Mn2Fe4Ni [R-3m] / PBEsol / density of states N(E) averaged over approximately E$_{F}$ ± 0.2 eV 1.516 states/eV per atom
L10 NiFe, substitutional Ag impurity at the Fe site, 1 in 16 / r2SCAN / substitution energy 1.4 eV
Y$_{8}$C$_{4}$Bi [C2/m] / vdW-DF / density of states N(E) averaged over approximately E$_{F}$ ± 0.4 eV 0.735 states/eV per atom
Ti$_{4}$FeZn [P4/mmm] / LDA / density of states N(E) averaged over approximately E$_{F}$ ± 0.2 eV 0.700 states/eV per atom
Ru5Ni3 [P-6m2], Ag substituting for Ru (site 2 of 3), 5% Ag / r2SCAN / a 2.664 Å / cell length c 16.46 Å / doped-site bond distance d$_{avg}$, averaged over the 12 nearest neighbours 2.663 Å / lattice volume change on a per-atom basis 0.768 %
CsHS$_{2}$O$_{7}$ (010) [P$\bar{1}$], 7.6 Å film / r2SCAN / ionization energy 8.2 eV
MgIn$_{2}$SnO$_{6}$ [R3], neutral missing Mg atom, 40-atom cell / r2SCAN / net magnetic moment of the simulation cell (spin only) 2 μB / maximum atom-resolved spin moment 0.321 μB
In2S2Se, neutral Se vacancy in a sheet, 35-atom cell / r2SCAN+SOC / calculated maximum bandgap in the neighbourhood of the Fermi energy 1.205 eV / calculated E$_{LUMO}$ − E$_{HOMO}$ 0.000 eV
ordered PbS$_{0.875}$Se$_{0.125}$ [Cmmm], substitutional I impurity at the S site (site 2 of 3), 1 in 14 / r2SCAN / a 8.544 Å / unit cell dimension b 24.18 Å / cell length c 4.293 Å / doped-site bond distance d$_{avg}$, averaged over the 6 nearest neighbours 3.262 Å / lattice volume change on a per-atom basis 2.640 %
AlSnO3 [P-31m], (10-11) surface, 10.8 Å film / r2SCAN / calculated minimum vertical band gap 1.653 eV
LaYPS [R3m], substitutional Se impurity at the S site, 1 in 7 / MS-PBEl / density of states N(E) averaged over approximately E$_{F}$ ± 0.4 eV 0.347 states/eV per atom
CrPd$_{4}$Au$_{4}$ [I4/mmm], neutral B interstitial, 27-atom cell, from the pure elements / r2SCAN-L (remark: not the ground state; doubtful: it includes the strain energy of another functional's geometry) / E$_{f}$ 0.3 eV
YCoSi [P4/nmm], substitutional Hf impurity at the Y site, 1 in 8 / LDA / density of states N(E) averaged over approximately E$_{F}$ ± 0.4 eV 0.849 states/eV per atom
PdNiF$_{6}$ (11$\bar{2}$0) [R$\bar{3}$], 4.9 Å film / HISS / maximum atom-resolved spin moment 1.781 μB
Ta$_{3}$Nb$_{8}$ (001) [C2/m], 6.2 Å film / HSE12 / calculated band gap 0.0 eV
Hf2Zr3N5 [I4/mmm], (110) surface, 9.1 Å film / r2SCAN+SOC / calculated band gap 0.0 eV